Calculated properties

Within r2SCAN, Al16 Hf6 Os7 in Fm-3m is found to have a density of 10.21 g/cm³, an energy above competing phases of 45 meV/atom, a cohesive energy of 5.85 eV/atom and a states at Fermi level of 0.53 per eV per atom.

Ba1 Bi1 Pd1 in P-6m2 was studied in r2SCAN, where its density equals 7.89 g/cm³, its energy above competing phases equals -21 meV/atom, its cohesive energy equals 3.66 eV/atom and its states at Fermi level equals 0.68 per eV per atom.

O5 Si1 V2 in Fddd was studied in r2SCAN, where its density equals 3.91 g/cm³, its energy above competing phases equals 6 meV/atom and its cohesive energy equals 6.31 eV/atom.

Ba2 Bi1 Ir1 O6 in R-3 was studied in r²SCAN+rVV10, where its density equals 8.48 g/cm³, its energy above competing phases equals 8 meV/atom and its cohesive energy equals 5.14 eV/atom.

Sr2YSbO6 in P21/c was studied in r²SCAN+rVV10, where its density equals 5.74 g/cm³, its energy above competing phases equals -77 meV/atom and its cohesive energy equals 5.83 eV/atom.

monocalcium silicate in P21/c was studied in r²SCAN+rVV10, where its density equals 3.18 g/cm³, its energy above competing phases equals 21 meV/atom and its cohesive energy equals 6.41 eV/atom. Experimentally, CaSiO3 (phase not stated) has a density of 2.92 g/cm³.

Within r2SCAN, ordered Mg0.75Zn0.25Te in P-43m is found to have a density of 4.15 g/cm³, an energy above competing phases of 15 meV/atom and a cohesive energy of 2.88 eV/atom.

Within PBEsol, C2 Si1 V3 in P63/mmc is found to have a density of 5.52 g/cm³, an energy above competing phases of 41 meV/atom and a states at Fermi level of 0.70 per eV per atom.